amorphous In-Ga-Zn oxide (In:Ga:Zn = 5:1:6), In atom (with a share of the trapped electrons; neighbours O at 2.13, 2.24, 2.32 and 2.38 Å; nearest metal In at 2.84 Å; 3.28 Å from the defect) at interstitial H (charge -1; as a hydroxyl; nearest metals In at 2.7 Å, Zn at 2.7 Å, Ga at 2.8 Å, Zn at 2.8 Å and Zn at 3.3 Å) by LAK ΔSCF on r²SCAN geometries (remark: not checked against measurements; a learned potential made the glass; it may ionize in a larger cell; metals trap two of the electrons, and in HSE06 such forms are almost never as stable as charge +1; without the cell's charged background, about 0.2 eV higher per unit of positive charge) → In 3d core-level binding energy shift relative to the In average in the defect-free film -0.47 eV
hydroxylated monoclinic ZrO2(001), with 7.5 bridging OH per nm², band of the symmetric C-H stretch of CH3 bonded to Si (3 modes per cell) at the reacting site after the step O-H* + SiMe3(NMe2) → O-SiMe3* + HNMe2, 1.1 nm² cell by r²SCAN+rVV10 (remark: not checked against measurements; the product may have lower forms) → per-cell infrared absorption intensity for light polarized normal to the surface 1.4 km/mol
B diffusion in bulk fcc Cu by PBEsol (remark: the same calculation in r2SCAN missed its lab check) → Arrhenius activation energy for diffusion, including any point-defect formation term 0.98 eV
loss of one F atom from adsorbed MoF5 to the Mo(110) surface, leaving MoF4* and F*, at an aluminum precoverage of 14.3 atoms per nm², surface cell area 1.12 nm² by r²SCAN+rVV10//rev-vdW-DF2 (remark: the same calculation in rev-vdW-DF2 missed its lab check on clean surfaces' barriers) → E_TS relative to the gas-phase reactant -4.20 eV, ΔΔE_TS (covered − clean, each vs. gas phase) 0.24 eV
clean (100) surface of TiN, F atom (bonded to Ti of the surface) of reacted CF (split into C (on N and Ti) and F (on Ti)), adsorbate coverage of 0.86 per nm² by PBEsol ΔSCF on r²SCAN+rVV10 geometries (remark: its lab check passed, but had no case like this; other products may be lower) → F 1s core-level binding energy (CLBE, Fermi-level reference, aligned to one measured peak) 683.92 eV
amorphous In-Ga-Zn oxide (In:Ga:Zn = 1:3:2), O atom (bonded to 2 In and 2 Zn; 2.95 Å from the defect) at interstitial H (charge -1; as a hydroxyl; nearest metals Ga at 2.3 Å, Zn at 2.5 Å, Zn at 3.0 Å, In at 3.2 Å and Zn at 3.4 Å) by r2SCAN (remark: such values missed their lab check; a learned potential made the glass; metals trap two of the electrons, and in HSE06 such forms are almost never as stable as charge +1) → C_Q (e²qQ/h) of ¹⁷O -1.68 MHz, η_Q 0.83
amorphous In-Ga-Zn oxide (In:Ga:Zn = 1:2:1), O atom (bonded to 3 In and 1 Ga; to 2 In and 1 Ga without the defect; 3.14 Å from the defect) at an O vacancy holding one H (charge +1; as H on metal; the missing O was bonded to 2 In, 1 Ga and 1 Zn; nearest metals Zn at 2.0 Å, In at 2.2 Å, In at 2.3 Å, Ga at 2.5 Å and In at 3.3 Å) by LAK on r²SCAN geometries (remark: such values missed their lab check; a learned potential made the glass; the sign means little, as η is near 1) → C_Q (e²qQ/h) of ¹⁷O -2.34 MHz
zinc-blende SiGe, P_Si-V_Si pair, ordered compound, not a random alloy, M_tot(q = 0) = 1 μB, M_tot(q = -1) = 2 μB by r2SCAN (remark: the spin is unsure; the same atoms are lower as another defect; such values missed their lab check) → luminescence band width at 0 K for capture of an electron by the defect with charge 0 0.07 eV, emission bandwidth at 0 K for hole capture by a center of charge -1 0.05 eV
product complex for the gas-phase protonolysis reaction Pt(NH2)F5 + NH3 → Pt(NH2)2F4 + HF, triplet state by ωB97X-D3(BJ) → platinum–fluorine distance for the bond that the reaction cleaves 3.26 Å, bond order (Mayer) of the Pt–F bond broken on going from reactants to products 0.00, hydrogen–nitrogen distance for the bond that the reaction cleaves 2.71 Å, bond order (Mayer) of the H–N bond broken on going from reactants to products 0.00, distance between the Pt and N atoms that become bonded in the reaction 1.94 Å, MBO(Pt–N) for the bond formed during the reaction 0.93
hydroxylated (0001)-oriented wurtzite ZnO surface with 5.6 × 10¹⁴ bridging OH/cm², band of the Zn-O stretch of OH bonded to Mo and Zn (one mode per cell) at the reacting site after the step O-H* + MoO2Cl2 → O-MoO2Cl* + HCl, cell area 1.1 nm² by r²SCAN+rVV10 (remark: not checked against measurements; the slab has an unscreened polarization field; the product may have lower forms) → per-cell infrared absorption intensity for light polarized normal to the surface 4.5 km/mol
amorphous SiO2 (1.4 free OH per nm²), ligand transfer O* + SF4 → O-SF3* + F*, which hands F to a top Si atom (originally bonded to 4 O), 1.45 nm² surface cell by ωB97M-V//r²SCAN+rVV10 (remark: not checked against measurements; one patch of a glass that a learned potential made; the site is in a strained three-membered ring; the surface is metastable, as it has a lower form) → transition-state energy relative to the separated reactants 0.08 eV
gas-phase protolysis Pt(MeCp)(CH3)2(OH) + H2O → Pt(MeCp)(CH3)(OH)2 + CH4 by ωB97M-V//ωB97X-D3(BJ) → Eckart tunneling correction factor for the highest transition state at 100 °C 5.2, Eckart tunneling correction factor for the highest transition state at 200 °C 2.5, Eckart tunneling correction factor for the highest transition state at 300 °C 1.8, Eckart tunneling correction factor for the highest transition state at 400 °C 1.5